Computed values

WC gives Mn substituting for V in Ta2NbVN4 (P-6m2) (1 in 4) (remark: doubtful: it includes the strain energy of another functional's geometry) a substitution energy of 2.45 eV.

DFT (r2SCAN) gives a (110)-oriented film of In<sub>4</sub>ZnCa<sub>5</sub> (about 8 Å thick, with thallium in place of the outermost indium) an electronic DOS in a window of about ±0.2 eV centered on the Fermi energy of 0.675 states/eV per atom.

r2SCAN+D3(BJ) predicts that a freestanding sheet of LuH<sub>2</sub>Br (R-3m, #166) (2-layer-thick film) has an E<sub>vac</sub> − E<sub>CBM</sub> of 3.03 eV.

AM05 gives Pd<sub>3</sub>Au<sub>4</sub>Fe<sub>2</sub> (C2/m, #12) a magnetization M of 0.79 μB/atom.

rev-vdW-DF2 gives a neutral Te-on-Se antisite in a sheet of Pt3TeS4Se (36-atom cell, from the pure elements) (remark: doubtful: it includes the strain energy of another functional's geometry) a formation energy of 0.45 eV.

BLYP gives a neutral Bi monovacancy (VBi) (site 1 of 2) in RbKSn$_2$Bi$_2$ (P3m1) (24-atom simulation cell, with respect to the elemental phases) (remark: doubtful) a formation energy of 1.80 eV.

r2SCAN+D3(BJ)-ATM predicts that a neutral iridium-site vacancy (6-fold site) in hexagonal Laves phase Ir<sub>2</sub>Mg (calculated in a cell of 36 atoms) has an electronic DOS in a window of about ±0.4 eV centered on the Fermi energy of 0.717 states/eV per atom.

hybrid DFT (HSE06) gives CaHgSn (P63mc) a calculated electronic band gap of 0.00 eV.

DFT (r2SCAN) predicts that niobium substituting for iron in Fe<sub>3</sub>Ge (Pm-3m, #221) (site fraction 1/24) has a unit-cell parameter a of 3.689 Å, a doped-site bond distance d<sub>avg</sub>, averaged over the 12 nearest neighbours of 2.678 Å and a ΔV<sub>atom</sub>/V<sub>atom</sub> of 1.810 %.

DFT (LDA) gives a neutral native gold interstitial in Sn<sub>12</sub>AuPd<sub>6</sub> (R-3, #148) (38 atoms per supercell, pure elements as reference) (remark: doubtful: it includes the strain energy of another functional's geometry) a formation energy of -1.39 eV.

BLYP gives an ordered Ga<sub>0.4</sub>Al<sub>0.6</sub>N(001) slab (I4/mmm, #139) (10.3 Å thick layer) a VBM depth below vacuum of 4.64 eV.

r2SCAN+D3(BJ)-ATM gives the (11-20) surface of Na2TaVSe4 (P-6m2) (3.5 Å film) a calculated electronic band gap of 0.00 eV.

HLE16 gives a PbTe<sub>2</sub>(001) slab (Pa-3, #205) (7.6 Å thick layer) an E<sub>vac</sub> − E<sub>CBM</sub> of 4.28 eV.

HSE06+D3(BJ) gives TiHfSe<sub>3</sub>Te (P3m1, #156) (remark: doubtful) an electronic DOS in a window of about ±0.4 eV centered on the Fermi energy of 0.233 states/eV per atom.

PET-OMat-S (machine-learned potential) predicts that Cr<sub>2</sub>Sc<sub>2</sub>CSi<sub>2</sub> (C2/m, #12) has a cell volume per atom of 14.3 Å3/atom.

DFT-PBEsol predicts that a Ga<sub>3</sub>In<sub>2</sub>PAs<sub>4</sub>(100) slab (Imm2, #44) (8.2 Å thick layer) has a calculated electronic band gap of 0.94 eV.